Simulation summary

When Sn$_7$Ge$_4$Pb in P3m1, no. 156 is calculated with DFT (LDA) (remark: doubtful: it includes the strain energy of another functional's geometry), the formation energy is 0.08 eV/atom.
We ran vdW-DF-cx on ordered Mg$_{0.5}$Zn$_{0.5}$HfPt$_2$ in R$\bar{3}$m, no. 166 (under uniaxial strain of +2.4% in the [0001] direction, other dimensions fixed) and found that its DOS near E$_F$ (about ±0.2 eV) is 0.504 states/eV per atom.
When the Au-Zn-Sn compound AuZn$_2$Sn in P4/mmm, no. 123 is calculated with DFT-PBEsol (remark: without LO-TO splitting), the highest-frequency Γ mode without LO–TO splitting is 136 cm-1.
When PbF$_4$ (lead tetrafluoride) in I$\bar{4}$3m, no. 217 is calculated with M06-2X, the calculated direct gap E$_g$,dir is 6.519 eV.
We ran DFT-HSE06 on Lu$_2$SbBi in R$\bar{3}$m, no. 166 and found that its minimum optical phonon frequency ω$_{min}$ at the Γ point (imaginary modes negative) is 81.68 cm-1.
When CdB$_2$O$_4$ (cadmium metaborate) in I4/m, no. 87 (-2.4% uniaxial deformation along [001]) is calculated with DFT-HSE06, the average transverse strain is -0.058 %.
When magnesium tin hydride (MgSnH$_6$) in R$\bar{3}$, no. 148 is calculated with DFT-PBEsol (remark: doubtful), the ε(0) is 14.4.
We ran DFT-PBEsol on nickel aluminum silicide (Ni$_6$Al$_5$Si) in Cmmm, no. 65 and found that its mean atomic volume is 11.6 Å³/atom.
We ran r²SCAN+D3(BJ) on C16H10HgN4O2 in P-1 (at 1.5 GPa) and found that its m$_e$* is 0.80 mₑ.
When Ge$_3$AsO$_4$F$_3$ in R3, no. 146 is calculated with rev-vdW-DF2, the formation energy is -1.65 eV/atom.
When BSe (boron monoselenide) in P6$_3$/mmc, no. 194 is calculated with DFT-HSE06, the DOS near E$_F$ (about ±0.2 eV) is 0.142 states/eV per atom.
When silver copper iodide (AgCu$_2$I$_4$) in P$\bar{4}$2m, no. 111 ((110) biaxial strain, ε = -1%) is calculated with DFT-r2SCAN, the lattice parameter along the a axis is 5.980 Å, the unit cell dimension c is 6.295 Å, the crystallographic density D$_x$ is 5.478 g/cm^3, the mean nearest-neighbour (NN) spacing is 2.615 Å, the minimum first-shell distance around I is 2.586 Å and the d$_{max}$ from I to its first coordination shell is 2.783 Å.